First-principles data

We ran ωB97X-D3(BJ) on gaseous InMe(OAc)⁺ (singlet, cation of: (acetato)(methyl)indium) and found that its vibrational zero-point energy is 2.397 eV.
We ran r2SCAN molecular dynamics on the Si primary knock-on atom (PKA) in Si (space group Fd-3m) (primary knock-on atom with 4 bonds to Si, given 14.3 eV of kinetic energy along [0.83 -0.98 -1], 5° from head-on with a bonded neighbor, aimed 0.2 Å wide of the Si atom 2.4 Å ahead, one 144-atom simulation at 0 K) and found that its recoil atom kinetic energy after 37.89 fs is 0.89 eV, its recoil atom kinetic energy after 56.49 fs is 0.37 eV and its recoil atom kinetic energy after 82.35 fs is 0.04 eV.
When a freestanding (-101)-oriented monoclinic Hf0.5Zr0.5O2 (P21/c) thin film with a thickness of 8 cation layers (Hf and Zr alternating plane by plane, 1 surface O swapped for 2 Cl apiece on each side of a cell of area 35 Å²) is calculated with one-shot HSE06 on r2SCAN+rVV10 orbitals and geometries (remark: not checked against measurements; the k-mesh can miss a band edge), the ionization energy averaged over both surfaces is 9.06 eV, the mean of the top- and bottom-surface EAs is 4.14 eV and the calculated band gap Eg (counting any surface states) is 4.9 eV.
We ran HSE06 on Mn on Si's site in beta-Si3N4 (space group P63/m) (net spin 3 μB at charge 0 and 4 μB at charge -1) (remark: such barriers missed their lab check, and real ones can be far lower) and found that its Eb (Marcus), hole capture, q = -1 is 0.14 eV.
We ran PBEsol on polar orthorhombic (Pca21) ZrO2 with Sc on 6.25% of the cation sites and compensating vacancies on 1.56% of the O sites ((001) thin film under 0% biaxial strain, one quasirandom Zr30Sc2O63 supercell) (remark: not checked against measurements) and found that its εr^S (static, mean) is 26.1, its out-of-plane static relative permittivity of the film, strain-clamped is 28.1, its one third of the trace of the optical dielectric tensor is 5.45, its long-axis (a) static dielectric constant, strain-clamped is 22.3, its static dielectric constant along b at fixed strain is 28.0 and its static dielectric constant parallel to the polarization axis c at constant strain is 28.1.
When CrB-type HfAl (space group Cmcm) is calculated with PBEsol (remark: not checked against measurements), the ballistic-limit conductance per cross-sectional area, current crossing the (001) plane is 0.435 ×10¹⁵ S/m², the ballistic-limit conductance per cross-sectional area, current crossing the (100) plane is 0.831 ×10¹⁵ S/m², the ballistic-limit conductance per cross-sectional area, current crossing the (010) plane is 0.416 ×10¹⁵ S/m², the ballistic-limit conductance per cross-sectional area, current crossing the (110) plane is 0.815 ×10¹⁵ S/m², the ballistic-limit conductance per cross-sectional area, current crossing the (101) plane is 0.746 ×10¹⁵ S/m² and the ballistic-limit conductance per cross-sectional area, current crossing the (011) plane is 0.431 ×10¹⁵ S/m².
We ran RPBE + a wind-force scattering model on the vacancy-mediated Pd self-diffusion jump in PdAl (space group P2_13) (jump distance 3 Å, fractional displacement (0.2, -0.3, 0.5)) (remark: the same calculation in r2SCAN missed its lab check; its sign is often wrong in transition metals) and found that its K (= Z*w·ρ, j ∥ jump direction, negative along the electron flow) is -248 uOhm cm.
When the Zr_Hf defect in monoclinic HfO2 (space group P2_1/c) (charge -1, spin 1/2, about C1 symmetry, nucleus: Hf with 7 O at 2.06 to 2.25 Å, 3.41 Å from the atom with the most spin) is calculated with r2SCAN on HSE06 geometries (remark: hardly checked against measurements for such a metal; the orbital term is left out, and may be large; the isotropic part lacks core polarization), the isotropic hyperfine coupling constant of ¹⁷⁷Hf is 8.45 MHz and the axial part (A∥ − A_iso)/2 of the ¹⁷⁷Hf hyperfine tensor is -0.73 MHz.
When a Zn atom (bonded to 4 O at 1.91 to 2.31 Å) in amorphous In-Ga-Zn oxide (In:Ga:Zn = 5:1:3) (defect-free, quenched sample 4) is calculated with r2SCAN (remark: such values missed their lab check; a learned potential made the glass), the ⁶⁷Zn NMR quadrupolar coupling parameter C_Q is 35.0 MHz and the asymmetry parameter η of the electric field gradient tensor is 0.77.
When an O atom (neighbours Ga at 1.83 Å (which has 4 O), Ga at 1.92 Å (4 O), In at 2.12 Å (5 O); 3.94 Å from the defect) at an O vacancy (charge +2; the missing O was bonded to 1 In and 2 Ga; nearest metals Ga at 1.7 Å, Ga at 1.8 Å, In at 2.1 Å, Ga at 3.0 Å and Ga at 3.2 Å) in indium gallium oxide (amorphous, 1 In per 1 Ga) (spectrum broadened by 1 eV, photon energies calibrated using the experimental ZnO peak) is calculated with r2SCAN with half a core hole (remark: such values missed their lab check; a learned potential made the glass), the O K-edge XANES onset energy at σ = 0.25 Mb is 532.64 eV, the intensity-weighted mean energy of the O K-edge absorption (528–548 eV) is 539.01 eV, the energy position of peak 1 of 3 in the O K-edge X-ray absorption near-edge structure is 536.6 eV, the energy position of oxygen K-edge XANES peak 2 of 3 is 538.6 eV and the O K-edge absorption peak energy (3rd of 3 peaks) is 544.8 eV.
We ran r2SCAN-D4//ωB97X-D3(BJ) on the gas-phase dissociative electron attachment e⁻ + Si(allyl)(OMe)3 → Si(allyl)(OMe)2⁻ (rearranged) + OCH3 (remark: not checked against measurements) and found that its thermochemical threshold at 0 K is 3.67 eV.
We ran r2SCAN on interstitial argon diffusion in TiN (space group Fm-3m) (in its equilibrium configuration Ar kicks out a host N and occupies its site, at the rate-limiting transition state for 3D diffusion, Ar coordinated by 4 N and 4 Ti, host N displaced off-lattice) (remark: rough, from a coarse k-mesh) and found that its relaxation volume ΔV_rel is 27.4 Å³.
When a Zn atom (bonded to 4 O at 1.94 to 2.09 Å) in amorphous oxide with a metal composition of In:Ga:Zn = 2:1:1 (defect-free quenched configuration #5) is calculated with r2SCAN (remark: such values missed their lab check; a learned potential made the glass), the ⁶⁷Zn NMR quadrupolar coupling parameter C_Q is 20.7 MHz and the asymmetry parameter η of the electric field gradient tensor is 0.79.
We ran r2SCAN on an O atom (bonded to 2 In and 2 Zn; to 1 In and 2 Zn without the defect; 3.56 Å from the defect) at an O vacancy holding one H (charge -1; as H on metal; the missing O was bonded to 1 In, 1 Ga and 2 Zn; nearest metals Zn at 2.0 Å, Ga at 2.0 Å, In at 2.1 Å, Zn at 2.3 Å and Zn at 3.4 Å) in amorphous oxide with a metal composition of In:Ga:Zn = 1:1:2 (remark: such values missed their lab check; a learned potential made the glass; it may ionize in a larger cell; metals trap two of the electrons, and in HSE06 such forms are almost never as stable as charge +1) and found that its ¹⁷O quadrupole coupling C_Q (eQV_zz/h) is 2.24 MHz and its asymmetry parameter η of the electric field gradient tensor is 0.86.
We ran r2SCAN on one added water molecule (whole or as two hydroxyls) in amorphous Ga2O3 (charge 0, as two hydroxyls, with O bonded to Ga at 1.90 Å, Ga at 1.97 Å, and O bonded to Ga at 1.91 Å, Ga at 2.02 Å) (remark: a learned potential made the glass) and found that its ω_max of the defect (harmonic, host fixed) is 3647 cm⁻¹ and its mean Bader atomic charge QB of the specified O atoms is -1.27 e.
We ran ωB97X-D3(BJ) on the addition MoOCl4(g) + N2H4(g) → Mo(NH2NH)(OH)Cl4(g) and found that its ΔrS(298 K, 1 bar) is -174.3 J/(mol K) and its ZPE contribution to the enthalpy of reaction is 7.9 kJ/mol.
When V_O with added F near the a-Al2O3/a-InGaZn4O7 interface (within non-crystalline InGaZn4O7, 1.0 Å from interface no. 1) is calculated with HISS (remark: one site in one model; a lower structure may be missing; not checked against measurements), the energy released on binding a free F atom, with the Fermi level at the valence-band maximum of amorphous InGaZn4O7 is 2.68 eV and the detachment energy of fluorine as a free atom when the Fermi level lies at midgap of amorphous InGaZn4O7 is 4.38 eV.
We ran r2SCAN on the Σ35 (513)[11-2] symmetric tilt grain boundary in bcc Ta (remark: not checked against measurements) and found that its work of separation of the perfect crystal along the grain boundary planes is 5.63 J m-2.
When the As_i defect in GaSb is calculated with DD-RSH-CAM (remark: an unsure finite-size correction; a lower state may be missing; a charge may not be stable; this method missed its lab check on levels), the emission FWHM at 300 K for electron capture in charge state 0 is 0.21 eV.
We ran harmonic transition-state theory on optB88-vdW//rev-vdW-DF2 on the reaction NH3* → NH2* + H* on Ni(111) (remark: the same calculation in rev-vdW-DF2 missed its lab check on barriers) and found that its log10 k_fwd (s⁻¹) at 200 °C is -0.2, its log10 k_fwd (s⁻¹) at 300 °C is 2.0, its log10 k_fwd (s⁻¹) at 400 °C is 3.5, its log10 of the reverse reaction rate per site in s⁻¹ at unit coverages and 300 °C is 2.6 and its log10 of the reaction probability per gas-surface collision at 300 °C is -5.3.
We ran RPBE//rev-vdW-DF2 on the reaction CH2C(O)CHC(CH2)O* → CH2C(O)CHC(CH)O* + H* on Mo(321) and found that its reaction barrier measured from the adsorbed reactant is 0.72 eV.
When an extra Sn atom in organosilicate glass (SiCOH) with CH2 as a quarter of its bridges (charge state q = 0, lowest-energy site per supercell, averaged over supercells) is calculated with r2SCAN (remark: this method missed its lab check; the glass is a bond-switching model), the NN distance around Sn is 1.78 angstrom.
When gaseous SiOBr (name: bromooxosilicon) is calculated with ωB97M-V//ωB97X-D3(BJ), the adiabatic ionization potential is 9.05 eV.
When polar Pca2₁ orthorhombic Hf0.5Zr0.5O2 ((111) thin film under -2% biaxial strain, one quasirandom Hf16Zr16O64 supercell) is calculated with r2SCAN+rVV10 (remark: not checked against measurements), the εr^S (static, mean) is 21.7, the out-of-plane static relative permittivity of the film, strain-clamped is 23.0, the one third of the trace of the optical dielectric tensor is 4.91, the long-axis (a) static dielectric constant, strain-clamped is 19.0, the static dielectric constant along b at fixed strain is 23.1 and the static dielectric constant parallel to the polarization axis c at constant strain is 23.1.